Task: estimate the LAK on r2SCAN geometries result for a Ga atom (bonded to 4 O; 3.94 Å from the defect) at interstitial H (charge -1; as H on metal; nearest metals Ga at 1.8 Å, In at 2.0 Å, Ga at 2.9 Å, In at 2.9 Å and In at 3.0 Å) in amorphous InGaZnO4 (remark: such values missed their lab check; a learned potential made the glass; usually not the lowest form at this charge).
Answer: ⁷¹Ga quadrupolar coupling constant C_Q -27.5 MHz